Relaxed structures from a DFT study of these cases:
- an N vacancy with added H near the interface of SiO2 on GaN(1-100)
- an N vacancy near the interface of SiO2 on GaN(1-100)

They can include metastable forms and reference structures, such as a clean host or a free molecule. Learned potentials proposed many of the starting structures, and made any amorphous part.

A periodic cell (Ga80H5N79O70Si35, charge +1, net moment 1 μB), relaxed in r2SCAN:
269
Lattice="12.7344 0 0 0 10.3688 0 -0.7418 0.9081 25.2844" pbc="T T T"
N 10.847 4.726 0.507
Ga 1.368 2.808 0.642
Ga 10.867 2.75 0.613
N 4.546 4.854 0.611
Ga 10.901 7.956 0.639
Ga 1.363 8.055 0.605
N 10.819 9.91 0.635
N 1.434 10.041 0.572
N 7.681 4.636 0.716
N 1.355 4.764 0.65
Ga 7.707 8.03 0.663
Ga 4.563 2.898 0.769
Ga 4.517 8.074 0.762
N 4.593 10.028 0.793
Ga 7.699 2.717 0.924
N 7.667 9.993 0.881
Ga 12.492 0.256 1.469
Ga 12.457 5.447 1.485
N 12.486 2.205 1.557
N 2.947 2.252 1.646
Ga 6.129 5.448 1.644
Ga 9.29 5.39 1.579
Ga 2.936 5.496 1.563
N 9.303 7.335 1.608
N 2.898 7.436 1.649
N 12.516 7.397 1.578
Ga 9.308 0.231 1.702
Ga 2.957 0.301 1.655
N 9.362 2.173 1.723
N 6.125 7.389 1.652
Ga 6.116 0.285 1.802
N 6.077 2.223 1.808
Ga 12.479 2.846 3.392
N 2.936 4.832 3.409
N 9.299 4.796 3.434
N 12.472 4.808 3.352
Ga 9.3 8.001 3.434
Ga 12.493 8.036 3.401
N 12.49 9.998 3.351
Ga 9.327 2.846 3.509
Ga 2.932 2.878 3.464
N 6.111 4.824 3.482
Ga 2.913 8.05 3.467
Ga 6.12 8.026 3.482
N 2.932 10.006 3.466
N 9.306 9.954 3.506
Ga 6.11 2.876 3.577
N 6.111 9.973 3.578
Ga 1.319 0.278 4.33
Ga 10.92 0.255 4.341
Ga 10.905 5.446 4.326
Ga 1.323 5.457 4.312
N 10.906 7.394 4.343
Ga 4.506 0.277 4.417
Ga 7.724 0.256 4.423
N 1.326 2.231 4.352
N 4.499 2.229 4.431
N 7.729 2.213 4.432
N 10.925 2.208 4.386
Ga 4.507 5.469 4.375
Ga 7.718 5.451 4.38
N 1.325 7.407 4.373
N 4.51 7.413 4.392
N 7.713 7.394 4.396
Ga 1.33 2.869 6.181
Ga 4.515 2.876 6.24
Ga 7.717 2.864 6.246
Ga 10.895 2.861 6.203
N 1.333 4.823 6.17
N 4.518 4.827 6.221
N 7.708 4.817 6.225
N 10.887 4.814 6.181
Ga 7.699 8.045 6.223
Ga 10.881 8.045 6.163
Ga 1.339 8.053 6.193
Ga 4.516 8.053 6.221
N 1.33 10.008 6.176
N 4.513 10.001 6.236
N 7.706 9.994 6.249
N 10.895 9.997 6.185
Ga 2.917 0.282 7.106
Ga 6.105 0.273 7.134
Ga 9.309 0.274 7.116
Ga 12.479 0.278 7.09
N 2.915 2.235 7.12
N 12.481 2.229 7.116
Ga 2.915 5.472 7.11
Ga 6.113 5.464 7.132
Ga 9.307 5.459 7.118
Ga 12.478 5.456 7.089
N 2.926 7.421 7.142
N 9.302 7.409 7.115
N 12.469 7.403 7.083
N 6.118 2.231 7.153
N 9.31 2.228 7.156
N 6.101 7.413 7.165
Ga 2.934 2.885 8.933
Ga 12.465 2.881 8.929
N -0.26 4.83 8.946
Ga 9.29 8.064 8.937
Ga 12.435 8.05 8.879
N -0.263 10.005 8.924
N 2.929 10.021 8.936
Ga 6.121 2.876 8.974
Ga 9.293 2.874 8.985
N 2.92 4.838 8.958
N 6.116 4.832 8.988
N 9.301 4.823 8.975
Ga 2.929 8.079 8.977
Ga 6.09 8.058 8.998
N 6.098 10.004 8.967
N 9.288 10.017 8.953
N 1.33 2.252 9.815
N 1.325 7.427 9.816
Ga 1.339 10.67 9.82
Ga 10.893 10.658 9.845
N 4.528 2.225 9.861
N 10.89 2.245 9.891
N 7.699 2.257 9.946
Ga 1.322 5.493 9.861
Ga 4.506 5.479 9.877
Ga 7.713 5.458 9.882
Ga 10.902 5.468 9.868
N 7.713 7.406 9.878
N 10.858 7.409 9.858
Ga 4.505 10.632 9.882
Ga 7.687 10.665 9.852
N 4.486 7.429 9.987
Ga 0.734 8.197 11.479
Ga 1.353 2.889 11.608
N 1.35 10.005 11.621
Ga 4.527 2.866 11.664
Ga 10.909 2.851 11.724
N 4.531 4.836 11.694
N 1.336 4.903 11.713
Ga 7.758 8.098 11.661
Ga 11.035 8.1 11.718
N 4.499 9.988 11.712
N 7.668 10.028 11.665
N 10.868 10.049 11.668
Ga 7.682 2.874 11.801
N 7.766 4.837 11.792
N 10.904 4.813 11.751
Ga 4.571 8.07 11.841
N 2.921 2.226 12.5
Ga 9.364 5.604 12.518
Ga 9.28 10.655 12.544
N -0.199 2.189 12.558
N 9.306 2.218 12.627
N 6.229 7.367 12.635
N 6.076 2.182 12.741
Ga 2.955 5.404 12.687
Ga 6.117 5.417 12.663
N 9.385 7.522 12.696
Ga -0.244 10.556 12.691
Ga 2.889 10.597 12.656
Ga 6.087 10.585 12.671
Ga -0.225 5.224 12.808
N 3.267 7.308 13.329
H 2.373 7.808 13.286
H 9.343 2.454 13.62
O 12.031 6.74 13.714
H 2.793 10.161 14.114
Si 0.018 2.622 14.239
Si 2.864 2.828 14.154
O 2.802 4.418 14.172
O 5.98 4.447 14.196
O 6.027 9.563 14.193
O 9.13 9.908 14.171
O -0.211 4.193 14.318
Si 6.355 8.002 14.282
Si 9.2 8.331 14.324
Si 5.746 2.872 14.357
O 1.504 2.178 14.748
O 4.26 2.356 14.806
O 7.822 7.674 14.877
O 11.657 1.77 15.083
Si 11.305 6.64 15.149
O 5.323 7.041 15.086
Si 3.75 7.398 15.091
O 10.161 5.421 15.155
O 10.414 7.98 15.303
O 6.652 2.238 15.504
O 3.739 8.874 15.775
O 2.841 6.411 15.979
O 8.201 4.077 16.366
O -0.409 6.612 16.364
Si 9.684 4.657 16.545
Si 11.498 2.073 16.667
Si 7.433 2.718 16.825
O 10.633 3.409 16.83
O 8.362 1.439 17.083
O 0.219 2.402 17.265
Si 3.913 9.118 17.384
O 10.83 0.84 17.463
O 0.472 8.91 17.51
Si 2.805 6.349 17.625
Si 0.029 7.36 17.731
O 2.769 10.211 17.73
O 9.783 5.684 17.758
O 3.677 7.647 18.052
O 5.307 9.604 18.051
Si 9.387 0.953 18.21
O 6.601 3.048 18.162
O 3.455 4.994 18.191
O 1.299 6.463 18.192
Si 1.405 9.802 18.506
O 11.531 7.363 18.76
O 8.946 9.918 18.811
Si 0.518 2.3 18.855
Si 10.198 6.509 19.079
O 0.735 0.732 19.158
O 1.787 3.187 19.176
O 9.457 2.126 19.334
O 4.334 2.782 19.334
Si 3.191 3.902 19.369
O 8.922 7.414 19.433
Si 5.909 2.544 19.541
O 11.998 2.859 19.695
O 1.818 8.814 19.69
Si 5.633 9.834 19.651
O 6.157 0.982 19.807
Si 8.509 8.874 19.964
O 6.893 8.927 20.15
O 10.585 5.561 20.319
Si 10.668 2.285 20.411
O 4.267 9.593 20.52
O 6.471 3.317 20.849
O 3.183 4.598 20.818
Si 2.927 8.705 20.85
O 11.007 0.797 20.892
O 3.424 7.19 20.916
O 5.543 5.732 21.202
O 8.25 5.168 21.319
O 9.371 9.158 21.313
Si 3.946 5.818 21.524
O 10.175 3.307 21.554
Si 6.732 4.707 21.626
Si 9.83 4.889 21.573
O 12.03 8.898 21.831
Si 10.732 9.885 21.832
O 2.056 9.072 22.146
Si 0.581 9.231 22.801
O 10.383 5.532 22.968
O 3.524 5.756 23.096
O 0.325 10.828 23.082
O 6.639 4.681 23.244
O 10.553 10.489 23.313
O 2.613 0.906 23.808
O 8.2 11.051 23.8
O 5.411 11.088 23.857
O 8.263 6.603 23.952
O 5.62 6.868 24.135
Si 1.072 1.282 24.225
Si 9.857 6.439 24.204
O 0.547 8.39 24.173
Si 9.721 1.069 24.279
O 0.742 2.843 24.329
Si 6.876 5.888 24.279
Si 4.027 6.633 24.348
O 10.041 2.638 24.376
O 10.425 7.914 24.372
H 7.043 8.755 24.439
Si 6.845 1.174 24.521
Si 4.012 1.32 24.468
O 4.06 2.916 24.512
O 3.441 8.106 24.483
O 6.951 2.743 24.655
H 0.63 6.034 24.976

A periodic cell (Ga80H5N79O70Si35, charge +1, net moment 1 μB), relaxed in r2SCAN:
269
Lattice="12.7344 0 0 0 10.3688 0 -0.7418 0.9081 25.2844" pbc="T T T"
N 10.845 4.717 0.528
Ga 10.868 2.741 0.628
N 4.545 4.84 0.599
Ga 1.365 8.045 0.608
N 10.819 9.9 0.642
N 1.433 10.032 0.578
Ga 1.369 2.798 0.651
N 7.682 4.627 0.721
N 1.353 4.753 0.656
Ga 10.902 7.945 0.651
Ga 7.712 8.018 0.678
Ga 4.564 2.885 0.773
Ga 4.519 8.058 0.762
N 4.593 10.015 0.799
Ga 7.7 2.706 0.934
N 7.668 9.981 0.891
Ga 12.494 0.246 1.481
Ga 12.46 5.438 1.499
N 12.488 2.195 1.566
Ga 6.126 5.437 1.644
Ga 9.289 5.382 1.596
Ga 2.938 5.484 1.564
N 9.308 7.326 1.625
N 12.52 7.389 1.585
Ga 9.309 0.22 1.716
Ga 2.959 0.289 1.663
N 2.949 2.24 1.652
N 9.363 2.162 1.734
N 2.9 7.425 1.651
N 6.126 7.377 1.657
Ga 6.116 0.273 1.812
N 6.077 2.212 1.813
Ga 12.484 2.837 3.403
N 2.941 4.822 3.409
N 9.305 4.787 3.446
N 12.477 4.798 3.361
Ga 12.499 8.027 3.412
N 12.495 9.988 3.36
Ga 9.332 2.836 3.521
Ga 2.936 2.868 3.471
N 6.115 4.814 3.483
Ga 2.918 8.039 3.473
Ga 6.126 8.016 3.491
Ga 9.311 7.992 3.455
N 9.314 9.945 3.518
N 2.938 9.996 3.473
Ga 6.114 2.866 3.584
N 6.117 9.963 3.587
Ga 1.326 0.268 4.341
Ga 1.33 5.448 4.32
Ga 10.913 5.439 4.338
Ga 7.731 0.246 4.435
Ga 10.929 0.245 4.357
Ga 4.51 0.267 4.428
N 1.332 2.222 4.359
N 4.503 2.219 4.436
N 7.733 2.204 4.439
N 10.93 2.199 4.396
Ga 7.722 5.442 4.387
Ga 4.511 5.46 4.378
N 1.331 7.398 4.383
N 4.514 7.404 4.397
N 7.721 7.385 4.407
N 10.919 7.387 4.365
Ga 1.337 2.861 6.19
Ga 4.521 2.866 6.247
Ga 10.906 2.854 6.214
N 1.34 4.815 6.173
N 4.524 4.818 6.22
N 7.717 4.809 6.229
N 10.9 4.808 6.189
Ga 1.345 8.045 6.209
Ga 4.523 8.044 6.23
Ga 7.716 8.037 6.238
Ga 10.908 8.037 6.196
N 1.339 9.999 6.185
N 4.521 9.993 6.247
N 10.909 9.989 6.201
Ga 7.725 2.856 6.254
N 7.719 9.986 6.261
Ga 2.923 0.273 7.121
Ga 6.115 0.265 7.144
Ga 9.323 0.265 7.129
Ga 12.494 0.266 7.111
N 2.921 2.225 7.125
N 12.489 2.219 7.125
Ga 2.922 5.464 7.116
Ga 6.119 5.458 7.129
Ga 9.318 5.453 7.122
Ga 12.491 5.456 7.1
N 2.933 7.412 7.149
N 9.321 7.402 7.135
N 12.492 7.403 7.133
N 6.125 2.222 7.156
N 9.319 2.221 7.164
N 6.113 7.407 7.165
Ga -0.254 2.872 8.938
Ga 2.937 2.875 8.939
N -0.245 4.823 8.949
N -0.243 10 8.944
N 2.937 10.012 8.948
Ga 6.125 2.868 8.976
Ga 9.304 2.866 8.991
N 2.924 4.827 8.959
N 6.119 4.823 8.978
N 9.314 4.819 8.977
Ga -0.234 8.047 8.959
Ga 2.939 8.067 8.989
Ga 6.097 8.053 9
Ga 9.33 8.058 8.962
N 6.114 10 8.978
N 9.308 10.01 8.969
N 1.338 2.236 9.824
N 4.534 2.22 9.863
N 7.707 2.25 9.948
N 10.9 2.236 9.898
Ga 1.335 5.498 9.868
Ga 4.511 5.48 9.871
Ga 7.712 5.45 9.862
Ga 10.921 5.468 9.86
N 1.371 7.43 9.903
N 7.733 7.399 9.871
N 10.899 7.406 9.9
Ga 1.351 10.646 9.858
Ga 4.512 10.628 9.891
Ga 10.915 10.646 9.859
Ga 7.703 10.659 9.86
N 4.505 7.427 9.972
Ga 1.358 2.895 11.607
Ga 7.729 8.097 11.639
Ga 10.91 2.844 11.725
Ga 4.519 2.881 11.659
N 4.519 4.838 11.684
N 10.899 4.808 11.745
N 1.32 4.886 11.705
Ga 1.029 8.115 11.744
Ga 11.186 8.094 11.743
N 1.376 10.022 11.664
N 4.502 9.992 11.714
N 7.69 10.025 11.686
N 10.902 10.035 11.687
Ga 7.675 2.863 11.801
N 7.742 4.827 11.766
Ga 4.474 8.056 11.843
Ga 9.337 5.595 12.434
N 2.922 2.257 12.506
Ga 9.309 10.636 12.548
N -0.198 2.21 12.574
N 9.306 2.202 12.634
Ga 6.089 5.43 12.646
N 6.209 7.376 12.604
N 6.071 2.185 12.742
Ga 2.934 5.487 12.663
N 9.39 7.494 12.697
Ga -0.209 10.562 12.692
Ga 2.91 10.623 12.681
Ga 6.079 10.585 12.663
Ga -0.226 5.243 12.775
N 3.081 7.385 13.129
H 9.342 2.452 13.623
O 11.967 6.726 13.756
Si 2.859 2.887 14.143
O 2.788 4.475 14.145
Si 0.003 2.668 14.243
O 6.033 4.461 14.189
Si 6.264 7.989 14.249
Si 9.085 8.27 14.239
O 6.058 9.573 14.196
O 9.216 9.845 14.195
H 2.834 10.3 14.162
Si 5.746 2.895 14.348
O -0.286 4.24 14.329
O 1.491 2.264 14.762
O 4.252 2.426 14.813
Si 3.544 7.487 14.868
O 7.747 7.639 14.872
O 5.139 7.082 14.971
O 11.639 1.805 15.085
Si 11.337 6.49 15.188
O 10.104 5.434 15.254
O 10.344 7.936 15.366
O 6.639 2.239 15.501
H 10.779 8.761 15.649
O 3.638 8.922 15.672
O 2.671 6.514 15.849
O 8.185 4.061 16.402
O -0.453 6.658 16.424
Si 9.649 4.635 16.636
Si 11.482 2.066 16.672
Si 7.389 2.712 16.836
O 10.634 3.41 16.885
O 8.303 1.426 17.119
O 0.204 2.348 17.279
Si 3.876 9.111 17.276
O 10.779 0.808 17.406
Si 2.774 6.36 17.479
O 0.404 8.928 17.555
O 2.736 10.197 17.684
O 9.758 5.664 17.841
Si 0.029 7.365 17.808
O 3.667 7.632 17.935
O 3.414 4.98 18.017
O 5.265 9.599 17.973
Si 9.361 0.94 18.213
O 6.567 3.096 18.16
O 1.308 6.464 18.18
Si 1.408 9.805 18.512
O 11.52 7.345 18.82
O 8.962 9.885 18.8
Si 0.528 2.296 18.866
O 1.771 3.23 19.139
O 0.776 0.738 19.198
Si 10.185 6.494 19.158
O 9.469 2.109 19.331
O 4.31 2.846 19.332
Si 3.17 3.972 19.278
Si 5.878 2.568 19.53
O 8.908 7.403 19.492
Si 5.597 9.855 19.569
O 6.135 0.998 19.713
O 12.001 2.845 19.703
O 1.832 8.782 19.664
Si 8.478 8.878 19.973
O 6.857 8.95 20.091
Si 10.677 2.261 20.418
O 10.595 5.545 20.381
O 4.234 9.682 20.456
O 3.147 4.742 20.689
Si 2.938 8.752 20.837
O 11.012 0.768 20.877
O 6.463 3.282 20.861
O 3.545 7.287 20.951
O 5.563 5.702 21.183
O 8.257 5.115 21.341
O 9.33 9.183 21.325
Si 3.97 5.859 21.492
O 10.184 3.268 21.572
Si 6.731 4.671 21.64
Si 9.834 4.848 21.62
O 12.01 8.888 21.84
Si 10.713 9.877 21.84
O 2.037 9.101 22.117
Si 0.57 9.236 22.799
O 10.387 5.49 23.01
O 3.535 5.75 23.061
O 0.315 10.831 23.085
O 6.624 4.663 23.254
O 10.547 10.494 23.313
O 2.61 0.892 23.814
O 8.197 11.041 23.809
O 8.265 6.579 23.949
O 5.41 11.075 23.865
O 5.621 6.856 24.129
Si 1.07 1.274 24.233
Si 9.855 6.421 24.227
O 0.554 8.392 24.168
Si 9.716 1.064 24.292
O 0.744 2.836 24.335
Si 6.874 5.874 24.285
Si 4.026 6.618 24.332
O 10.033 2.633 24.387
O 10.419 7.901 24.38
Si 6.843 1.163 24.533
Si 4.01 1.306 24.475
O 4.057 2.902 24.515
O 3.44 8.09 24.477
H 7.058 8.735 24.455
O 6.95 2.732 24.665
H 0.626 6.021 24.98

A periodic cell (Ga80H5N79O70Si35), relaxed in r2SCAN:
269
Lattice="12.7344 0 0 0 10.3688 0 -0.7418 0.9081 25.2844" pbc="T T T"
N 10.877 4.709 0.417
Ga 10.898 2.735 0.581
N 4.563 4.859 0.617
Ga 10.926 7.941 0.627
Ga 1.389 8.057 0.599
N 10.845 9.896 0.629
N 1.46 10.047 0.585
Ga 1.397 2.81 0.669
N 7.696 4.63 0.688
N 1.387 4.763 0.658
Ga 7.729 8.032 0.668
Ga 4.587 2.903 0.791
Ga 4.543 8.079 0.784
N 4.617 10.034 0.809
Ga 7.725 2.718 0.935
N 7.691 10 0.884
Ga 12.514 0.252 1.479
Ga 9.322 5.378 1.538
Ga 12.473 5.438 1.461
N 12.506 2.203 1.562
Ga 6.157 5.447 1.645
Ga 2.959 5.499 1.586
N 9.33 7.327 1.601
N 12.541 7.39 1.569
Ga 9.339 0.226 1.705
Ga 2.982 0.302 1.678
N 9.398 2.171 1.715
N 2.975 2.253 1.671
N 2.918 7.44 1.659
N 6.152 7.39 1.664
Ga 6.143 0.286 1.821
N 6.105 2.225 1.823
N 12.498 4.807 3.34
Ga 12.505 2.845 3.403
N 2.966 4.833 3.426
N 9.335 4.795 3.41
Ga 9.334 7.992 3.438
Ga 12.523 8.028 3.402
N 12.522 9.993 3.359
Ga 9.364 2.843 3.51
Ga 2.962 2.878 3.493
N 6.143 4.824 3.487
Ga 2.941 8.049 3.485
Ga 6.151 8.023 3.501
N 2.964 10.007 3.486
N 9.34 9.95 3.509
Ga 6.143 2.876 3.599
N 6.143 9.972 3.594
Ga 10.935 5.442 4.332
Ga 1.347 5.454 4.33
N 10.941 7.391 4.349
Ga 10.953 0.25 4.359
Ga 1.349 0.276 4.353
Ga 4.538 0.275 4.447
Ga 7.761 0.254 4.442
N 1.351 2.232 4.37
N 7.769 2.213 4.443
N 10.956 2.206 4.4
Ga 7.758 5.447 4.387
Ga 4.54 5.468 4.399
N 1.352 7.405 4.384
N 4.539 7.413 4.408
N 7.749 7.391 4.401
N 4.531 2.229 4.453
Ga 1.361 2.869 6.21
Ga 10.933 2.862 6.226
N 1.361 4.823 6.186
N 4.552 4.826 6.24
N 7.753 4.816 6.232
N 10.926 4.815 6.188
Ga 1.375 8.049 6.214
Ga 4.551 8.048 6.248
Ga 7.736 8.04 6.238
Ga 10.927 8.04 6.183
N 1.367 10.007 6.196
N 10.937 9.995 6.201
Ga 4.55 2.874 6.271
Ga 7.76 2.863 6.269
N 4.549 9.999 6.264
N 7.748 9.993 6.266
Ga 2.951 0.277 7.144
Ga 9.352 0.274 7.141
Ga 12.519 0.277 7.123
N 2.946 2.232 7.146
N 12.514 2.23 7.148
Ga 2.944 5.467 7.145
Ga 12.509 5.455 7.132
N 9.343 7.405 7.116
N 12.514 7.406 7.108
Ga 6.147 0.27 7.168
N 6.159 2.228 7.169
N 9.354 2.229 7.182
Ga 6.156 5.461 7.158
Ga 9.351 5.454 7.152
N 2.959 7.419 7.166
N 6.14 7.413 7.175
Ga -0.228 8.049 8.921
Ga 9.334 8.055 8.942
Ga -0.229 2.887 8.974
Ga 2.967 2.881 8.97
Ga 6.165 2.876 9
Ga 9.342 2.879 9.024
N -0.23 4.832 8.983
N 2.944 4.833 8.988
N 6.162 4.83 9
N 9.355 4.824 9.004
Ga 6.129 8.048 9.028
Ga 2.976 8.063 9.02
N -0.216 10.011 8.956
N 2.963 10.014 8.975
N 6.147 10 8.996
N 9.343 10.015 8.976
N 10.914 7.402 9.829
N 4.566 2.216 9.873
N 1.366 2.25 9.869
Ga 7.766 5.447 9.937
Ga 1.347 5.48 9.933
Ga 4.547 5.477 9.901
N 1.374 7.419 9.871
N 7.76 7.402 9.868
Ga 4.551 10.623 9.922
Ga 1.382 10.661 9.872
Ga 7.741 10.66 9.889
Ga 10.934 10.676 9.869
N 7.745 2.248 9.96
N 10.937 2.261 9.956
Ga 10.938 5.456 9.97
N 4.535 7.428 10.007
Ga 0.899 8.095 11.626
Ga 11.073 8.066 11.643
Ga 1.392 2.946 11.663
Ga 4.561 2.881 11.675
N 4.559 4.832 11.701
Ga 7.827 8.068 11.661
N 1.387 9.971 11.683
N 4.541 9.977 11.744
N 7.748 10.018 11.7
N 10.927 10.032 11.694
Ga 7.731 2.882 11.818
Ga 10.971 2.91 11.81
N 7.8 4.825 11.797
N 1.32 4.929 11.797
N 10.963 4.862 11.857
Ga 4.559 8.032 11.917
N 2.959 2.231 12.521
Ga -0.2 10.559 12.542
N -0.133 2.124 12.621
N 6.307 7.379 12.642
N 9.452 7.472 12.623
Ga 9.335 10.64 12.619
N 6.116 2.179 12.727
N 9.358 2.206 12.671
Ga 6.155 5.429 12.662
Ga 2.988 5.483 12.723
Ga 2.952 10.59 12.703
Ga 6.14 10.579 12.674
Ga 9.362 5.485 12.806
Ga -0.224 5.436 13.034
N 3.281 7.322 13.251
H 9.361 2.499 13.652
Si 2.927 2.852 14.168
O 2.821 4.431 14.177
O 5.987 4.459 14.192
Si 9.346 8.196 14.247
O -0.043 9.004 14.17
O 6.164 9.595 14.211
O 9.419 9.793 14.208
H 2.805 10.249 14.176
Si 0.091 2.611 14.287
Si 5.796 2.882 14.331
Si 6.456 8.02 14.287
O -0.29 4.144 14.369
O 9.319 5.098 14.598
Si 12.163 7.366 14.592
O 1.581 2.216 14.819
O 4.32 2.369 14.819
O 7.936 7.691 14.872
Si 3.772 7.432 14.952
O 10.617 7.608 15.039
H 0.142 9.474 15.003
O 11.852 1.583 15.094
O 5.378 7.13 15.092
O 6.747 2.241 15.436
O 3.736 8.896 15.718
O 2.993 6.409 15.952
O 0.138 7.008 15.977
Si 9.348 4.635 16.136
O 10.194 3.249 16.177
Si 11.282 2.139 16.511
O 7.904 4.181 16.705
Si 7.241 2.727 16.895
O 10.689 0.881 17.32
O 8.139 1.453 17.262
O -0.238 2.821 17.321
O 9.909 5.653 17.278
Si 3.969 9.16 17.308
Si 0.189 7.45 17.534
O 0.52 9.048 17.47
Si 2.922 6.392 17.58
O 2.858 10.294 17.666
O 3.723 7.724 18.044
O 5.359 9.645 18.005
O 6.183 2.93 18.086
O 1.393 6.541 18.115
Si 9.339 1.028 18.206
O 3.559 5.069 18.258
O 11.581 7.248 18.386
Si 1.468 9.966 18.419
Si 10.2 6.443 18.662
Si 0.386 2.507 18.777
O 0.733 0.938 18.869
O 1.676 3.412 18.937
O 9.026 10 18.874
O 8.983 7.441 19.056
O 9.553 2.256 19.245
Si 3.101 3.966 19.368
O 4.119 2.727 19.512
Si 5.715 2.502 19.566
Si 5.672 9.799 19.614
O 1.813 9.046 19.678
Si 8.579 8.801 19.835
O 6.085 0.97 19.888
O 12.064 2.885 19.926
O 10.436 5.525 19.991
O 6.962 8.888 20.048
Si 10.637 2.348 20.449
O 4.331 9.499 20.503
O 6.399 3.369 20.761
O 3.011 4.625 20.838
Si 2.911 8.749 20.812
O 10.843 0.832 20.933
O 3.25 7.187 20.867
O 8.137 5.298 21.169
O 5.406 5.747 21.191
O 9.451 8.963 21.214
Si 9.732 5.008 21.361
O 10.046 3.419 21.502
Si 6.652 4.759 21.543
Si 3.808 5.843 21.512
O 12.074 8.953 21.779
Si 10.705 9.84 21.793
O 2.079 9.134 22.137
O 10.325 5.696 22.737
Si 0.598 9.281 22.785
O 3.444 5.805 23.101
O 0.317 10.87 23.098
O 6.656 4.684 23.167
O 10.515 10.396 23.297
O 2.628 0.914 23.825
O 8.209 11.059 23.801
O 8.254 6.607 23.929
O 5.426 11.103 23.868
Si 9.859 6.453 24.103
O 5.611 6.836 24.103
Si 1.09 1.299 24.243
Si 6.877 5.867 24.241
O 0.56 8.428 24.152
Si 9.746 1.034 24.265
O 0.776 2.862 24.35
Si 4.021 6.642 24.349
O 10.434 7.914 24.349
O 10.104 2.598 24.35
H 7.031 8.745 24.444
Si 6.861 1.191 24.527
Si 4.027 1.327 24.485
O 4.074 2.923 24.531
O 3.466 8.125 24.499
O 6.968 2.763 24.654
H 0.677 6.016 24.978
